Task: estimate the DFT-HSE06 result for the Ti-Zr pair (TiAl–ZrAl) in w-aluminum nitride (charge +1, spin 1/2, about Cs symmetry, nucleus: N with 2 Al at 1.87 Å, 1 Zr at 2.03 Å and 1 Ti at 2.07 Å, 2.07 Å from the atom with the most spin).
Answer: p-orbital spin population in the atom's PAW sphere 0.001 electrons

Q: What does DFT-HSE06 give for Bi incorporated on the Y sublattice (BiY) in cubic yttrium oxide [Ia-3, #206] (charge +1, spin 1/2, on the Y site with 6 O at a mean 2.28 Å, about S6 symmetry, nucleus: O with 1 Bi at 2.26 Å and 3 Y at 2.29 to 2.37 Å, 2.26 Å from the atom with the most spin, mean of 6 alike) (remark: this charge is never the stable one)?
A: The p-orbital spin population in the atom's PAW sphere is 0.104 electrons.

Task: estimate the DFT-HSE06 result for the P-N pair (P_N–N_i) in wurtzite gallium nitride [P63mc, #186] (charge 0, spin 1/2, about Cs symmetry, nucleus: N with 4 Ga at 1.91 to 1.96 Å, 3.03 Å from the atom with the most spin, mean of 2 alike).
Answer: p-orbital spin population in the atom's PAW sphere 0.015 electrons

Q: What does DFT-HSE06 give for the Sb-vacancy pair (SbGe–VGe) in rutile germanium dioxide (charge -2, spin 1/2, about C1 symmetry, nucleus: O with 3 Ge at 1.88 to 1.93 Å, 2.47 Å from the atom with the most spin)?
A: The p-orbital spin population in the atom's PAW sphere is 0.065 electrons.

Task: estimate the DFT-HSE06 result for the Al-Si pair (AlZr–SiZr) in monoclinic zirconia (charge 0, spin 1/2, about C1 symmetry, nucleus: O with 4 Zr at 2.14 to 2.36 Å, 2.51 Å from the atom with the most spin) (remark: a lower, rearranged state exists).
Answer: p-orbital spin population in the atom's PAW sphere 0.031 electrons

Task: estimate the DFT-HSE06 result for N on B's site next to N on B's site in h-BN [P63/mmc] (at the measured lattice, charge -1, spin 1/2, about C1 symmetry, nucleus: N with 2 B at 1.42 to 1.44 Å and 1 N at 1.46 Å, 4.13 Å from the atom with the most spin) (remark: a lower, rearranged state exists).
Answer: p-orbital spin population in the atom's PAW sphere 0.009 electrons

Q: What does DFT-HSE06 give for the S-vacancy pair (SO–VGa) in β-gallium oxide [C2/m, #12] (charge 0, spin 1/2, on the Ga site with 4 O at a mean 1.84 Å and the O site with 3 Ga at a mean 1.87 Å, about C1 symmetry, nucleus: O with 1 S at 1.60 Å and 1 Ga at 2.02 Å, 1.6 Å from the atom with the most spin) (remark: a lower, rearranged state exists)?
A: The p-orbital spin population in the atom's PAW sphere is 0.095 electrons.

Task: estimate the DFT-HSE06 result for C on O's site next to Ca on Hf's site in monoclinic HfO2 [P21/c] (charge -1, spin 1/2, on the O site with 3 Hf at a mean 2.08 Å, about C1 symmetry, nucleus: O with 4 Hf at 2.11 to 2.23 Å, 2.69 Å from the atom with the most spin).
Answer: p-orbital spin population in the atom's PAW sphere 0.008 electrons

Q: What does DFT-HSE06 give for the N-H pair (N_O–H_i) in periclase (magnesium oxide) (charge -1, spin 1/2, about Cs symmetry, nucleus: O with 1 H at 1.92 Å and 6 Mg at 2.04 to 2.25 Å, 1.92 Å from the atom with the most spin) (remark: this charge is never the stable one)?
A: The p-orbital spin population in the atom's PAW sphere is 0.094 electrons.

Q: What does DFT-HSE06 give for an Au interstitial (Au_i) in α-alumina [R-3c, #167] (charge 0, spin 1/2, about C1 symmetry, nucleus: O with 3 Al at 1.82 to 1.95 Å and 1 Au at 2.23 Å, 2.23 Å from the atom with the most spin) (remark: this charge is never the stable one)?
A: The p-orbital spin population in the atom's PAW sphere is 0.121 electrons.

Task: estimate the DFT-HSE06 result for N on O's site next to interstitial Li in alpha-quartz SiO2 [P3221] (charge +1, spin 1/2, about C1 symmetry, nucleus: N with 2 Si at 1.72 to 1.73 Å and 1 Li at 2.00 Å, part of the defect and with the most spin).
Answer: p-orbital spin population in the atom's PAW sphere 0.551 electrons

Q: What does DFT-HSE06 give for Mg on Hf's site next to Si on Hf's site in HfZrO4 [Pc] (polar orthorhombic phase, Hf and Zr in alternate (001) planes, charge -1, spin 1/2, about C1 symmetry, nucleus: O with 2 Hf at 2.08 to 2.15 Å, 1 Zr at 2.20 Å and 1 O at 2.34 Å, 2.34 Å from the atom with the most spin) (remark: this charge is never the stable one)?
A: The p-orbital spin population in the atom's PAW sphere is 0.186 electrons.

Q: What does DFT-HSE06 give for the Na-Na pair (NaZn–NaZn) in wurtzite zinc oxide (charge -1, spin 1/2, about Cs symmetry, nucleus: O with 3 Zn at 1.92 to 1.93 Å and 1 Na at 2.19 Å, 3.3 Å from the atom with the most spin)?
A: The p-orbital spin population in the atom's PAW sphere is 0.023 electrons.

Q: What does DFT-HSE06 give for B on Si's site next to P on Si's site in HfSiO4 [I41/amd] (charge +1, spin 1/2, about Cs symmetry, nucleus: O with 1 B at 1.46 Å and 2 Hf at 2.15 to 2.20 Å, 2.5 Å from the atom with the most spin, mean of 2 alike)?
A: The p-orbital spin population in the atom's PAW sphere is 0.038 electrons.

Q: What does DFT-HSE06 give for the F-Mg pair (FO–MgTi) in rutile titanium dioxide (charge 0, spin 1/2, about C1 symmetry, nucleus: Ti with 6 O at 1.85 to 2.11 Å, 2.11 Å from the atom with the most spin) (remark: this charge is never the stable one)?
A: The p-orbital spin population in the atom's PAW sphere is -0.003 electrons and the integrated d spin density inside the atomic PAW sphere is -0.020 electrons.

Task: estimate the DFT-HSE06 result for Hg incorporated on the Si sublattice (HgSi) in β-silicon nitride (charge +1, spin 3/2, about C1 symmetry, nucleus: N with 2 Si at 1.71 to 1.73 Å and 1 Hg at 2.06 Å, 3.45 Å from the atom with the most spin) (remark: the ground state is unsure).
Answer: p-orbital spin population in the atom's PAW sphere 0.449 electrons

Q: What does DFT-HSE06 give for Ge on La's site next to interstitial H in hexagonal La2O3 [P-3m1] (charge +1, spin 1/2, about Cs symmetry, nucleus: O with 1 H at 0.98 Å and 5 La at 2.58 to 2.85 Å, 3.28 Å from the atom with the most spin) (remark: this charge is never the stable one)?
A: The p-orbital spin population in the atom's PAW sphere is 0.016 electrons.